Computed values

La₂GaNiO₆ (R3̄) was studied in DFT (r2SCAN), where its density of states within about 0.2 eV of the Fermi energy equals 0.182 states/eV per atom, its spin polarization P close to the Fermi level equals 100 % and its max. atomic spin moment ms equals 0.997 μ_B.
Al₂Rh (Pmmm) was studied in hybrid DFT (HSE06), where its density of states within about 0.2 eV of the Fermi energy equals 0.264 states/eV per atom.
Within MS1, CaZnAgIn (F4̄3m) (in the unit cell of CaAuAgIn) is found to have a density of states within about 0.2 eV of the Fermi energy of 0.317 states/eV per atom and a ⟨vF⟩ of 9.441 10⁵ m/s.
Within hybrid DFT (HSE06), B8 AlP (at 4 GPa) is found to have a density of states within about 0.2 eV of the Fermi energy of 0.096 states/eV per atom.